Computed values

Al$_2$CoMn (I4/mmm), double counting: fixed, kelvin: 600 by r2SCAN+DMFT at 600 K with a fixed double counting, paramagnetic → paramagnetic DMFT band gap 0.0 eV, maximum root-mean-square z component of the instantaneous local moment in DMFT 2.33 μ_B
Si2ON2 (Cmc21) by r2SCANh → computed bandgap energy 6.4 eV
Co$_3$ZrGe$_3$ (P2$_1$/m), spin polarization neglected by DFT-r2SCAN → computed bandgap energy 0.0 eV
Bi$_4$Sn$_3$Ba$_3$ (P2$_1$/m) by DFT-r2SCAN → atomic volume 36 Å³ per atom
AsSe$_2$ (P$\bar{1}$) by r2SCAN+rVV10 → calculated density 4.92 g cm⁻³, energy above the convex hull of competing phases 31 meV atom⁻¹, cohesion energy 2.90 eV atom⁻¹
InGeSi (P2/m) by DFT-r2SCAN → atomic volume 23 Å³ per atom
VHfSr$_2$C$_2$N$_2$ (P6$_3$/mmc) by DFT-r2SCAN → formation energy -0.8 eV atom⁻¹
SiSb (P6$_3$/mmc), spin polarization neglected by DFT-r2SCAN → formation energy 0.1 eV atom⁻¹
TaY$_2$O$_5$ (Pnma) by DFT-r2SCAN → largest atomic magnetic moment 0.05 μ_B, μ$_{0M}$ 0.02 T, absolute DOS spin polarization at E$_F$ 61 %
Au$_3$Pd$_2$ (P$\bar{3}$m1) by DFT-r2SCAN → bulk elastic modulus 165 GPa
RhSi$_3$ (C2/c) by DFT-r2SCAN → atomic volume 14 Å³ per atom
Cu2Au4O3 (Amm2) by DFT-r2SCAN → atomic volume 13 Å³ per atom
PdFeGe$_2$ (P2$_1$/m) by DFT-r2SCAN → atomic volume 15 Å³ per atom
Li$_5$AsO (Pna2$_1$) by r2SCAN+rVV10 → atomic volume 13 Å³ per atom
HfSc$_7$O$_4$N$_4$ (Cmmm) by DFT-r2SCAN → G-modulus 147 GPa, E 356 GPa
NiNbC (P4/mmm), double counting: fixed, bands: pbesol, kelvin: 600 by PBEsol+DMFT at 600 K with a fixed double counting → magnetic-ion contribution to the states at the poorer edge of the DMFT gap (0 if there is no gap or a wide band sets it) 0.00 %
Mo$_2$MgO$_4$ (Fd$\bar{3}$m) by r2SCAN+U → largest atomic magnetic moment 1.75 μ_B, μ$_{0M}$ 0.00 T, magnetic energy difference ΔE = E$_{other}$ − E$_{FM}$ (lowest-energy other order) -217 meV per magnetic atom
HfZn$_4$N$_4$ (R$\bar{3}$m) by DFT-r2SCAN → atomic volume 12 Å³ per atom
AlSr$_2$S$_3$ (P$\bar{3}$1m) by DFT-r2SCAN → computed bandgap energy 2.0 eV
(1 1 0)-oriented GaCoRh$_2$ surface (Fm$\bar{3}$m) by DFT-r2SCAN → surface formation energy 1.8 J m-2
SnBa$_2$GeO$_6$ (R$\bar{3}$m) by DFT-r2SCAN → magnetic moment per atom 0.0 Bohr magnetons per atom
Na4Ni3AuF12 (P21/c) by a study of an altermagnet's splitting in HSE06 (with r2SCAN's k-mesh correction) (remark: from a coarse k-mesh) → average altermagnetic splitting ⟨ΔE⟩ from HSE06 0.069 eV
CsLiFeCrV2O9 (P21/m) by DFT-HSE06 → computed bandgap energy 3.3 eV
CaMnFeNbN4 (P-421m), (201) surface by DFT-r2SCAN → surface formation energy 1.6 J m-2